Formula & Symmetry & System & Functional & Remark & Result \\
\hline
VFe$_{2}$Al & No. 123 & - & PET-OMat-S (machine-learned potential) & without LO-TO splitting & highest zone-center phonon 406 cm-1 \\
Ba$_{2}$CdO$_{3}$ & No. 139 & - & SevenNet-l3i5 (machine-learned potential) & - & lowest optical phonon at the zone centre (negative if imaginary) -152.2 cm⁻¹ \\
Cu2InSn & Pmc21 & - & MS1 & doubtful: it includes the strain energy of another functional's geometry & energy relative to the Pmmn structure 42.63 meV/atom \\
Y$_{2}$IrNi$_{3}$ & No. 166 & - & WC & - & density of states within about 0.2 eV of the Fermi level 0.929 states/eV per atom \\
HfTaTeSSe$_{2}$ & No. 12 & +1.6% biaxial strain in the (010) plane & r2SCAN+D3(BJ) & - & lattice constant a 12.77 Å; lattice constant b 7.192 Å; lattice constant c 9.052 Å; density 7.424 g/cm³; mean distance to the nearest neighbour 2.603 Å; shortest distance from Te to its first shell of neighbours 2.804 Å \\
KRbCd$_{2}$Ir$_{2}$Cl$_{12}$ & No. 5 & +2% uniaxial strain along [100], other dimensions held & BEEF-vdW & - & theoretical smallest direct gap 2.230 eV \\
TiPdAu$_{6}$ & No. 12 & -2% uniaxial strain along [100] & DFT (PBEsol) & - & volume 16.4 Å³/atom \\
VMoNi$_{8}$ & No. 83 & +1.6% uniaxial strain along [100] & HSE06 hybrid DFT & - & volume 11.0 Å³/atom \\